Simulation summary

formula, space group, case, functional, remark, principal ²⁷Al hyperfine value (smallest in size) [MHz], principal ²⁷Al hyperfine value (middle in size) [MHz], principal ²⁷Al hyperfine value (largest in size) [MHz]
wurtzite AlN, P63mc, "B on Al's site next to interstitial N, charge +1, spin 1, about Cs symmetry, nucleus: Al with 4 N at 1.84 to 1.89 Å, 2.66 Å from the atom with the most spin, mean of 2 alike", HSE06, the ground state is unsure; the isotropic part lacks core polarization, 20.3, 20.7, 33.6
α-Al2O3, R-3c, "Ta on Al's site, charge -3, spin 1/2, about C1 symmetry, nucleus: Al with 6 O at 1.72 to 2.02 Å, 3.5 Å from the atom with the most spin", HSE06, this charge is never the stable one; the isotropic part lacks core polarization, 13.2, 13.2, 16.1